First-principles data

Task: estimate the r2SCAN-D4//PBE0-D3(BJ) result for the gas-phase reaction Ge(OtBu)4 + NH3 → Ge(NH2)(OtBu)3 + tBuOH (remark: not checked against measurements; the barrier from the reactants' complex may be much higher).
Answer: single-step enthalpy barrier at 298 K from separated reactants 97.8 kJ mol⁻¹

Q: What does r2SCAN-D4//PBE0-D3(BJ) give for the gas-phase reaction ZnCl(NHtBu) → ZnCl(NH2) + Me2C=CH2 (remark: not checked against measurements)?
A: The ΔH^‡(298 K), single step is 254.5 kJ mol⁻¹.

Task: estimate the PBE0-D3(BJ) result for the gas-phase reaction Rh(Me-amd)(cod) + NH3 → Rh(NH2)(cod) + HMe-amd (Me-amd: N,N'-dimethylacetamidinato, cod: 1,5-cyclooctadiene) (remark: not checked against measurements; the saddle lies below the separated products; the reactants first form a complex; the barrier from the reactants' complex may be much higher).
Answer: single-step enthalpy barrier at 298 K from separated reactants -11.4 kJ mol⁻¹ and activation entropy at 298 K and 1 bar for a single step, relative to separated reactants -172 J/(mol K)

Task: estimate the r2SCAN+rVV10//PBE0-D3(BJ) result for the gas-phase reaction (CH3)3CNH2 → CH3C(CH2)CH3 + NH3 (remark: the same calculation in ωB97M-V missed its lab check on main-group barriers).
Answer: ΔH‡_298 (single step) 276.5 kJ mol⁻¹